* amorphous InGaZnO₄ quenched at 270 K/ps, Zn atom (bonded to 4 O at 1.91 to 2.00 Å), sample 6, generated by quenching, no defect introduced: r2SCAN with semicore states (remark: such values missed their lab check; a learned potential made the glass) ⁶⁷Zn quadrupole coupling constant (C_Q) -22.5 MHz